Ba2Sr2HfNbTi2O12 (space group P-4m2) by r²SCAN (remark: doubtful: the cell and its end members may not have kept one structure) => energy of mixing from BaSrHfTiO6 and BaSrNbTiO6 in the P4/nmm structure 1.711 meV/atom
Ir3V (space group I4/mmm, #139) by PBE+rVV10L => density of states within about 0.2 eV of the Fermi level 0.737 states/eV per atom, mean Fermi velocity 4.165 10⁵ m/s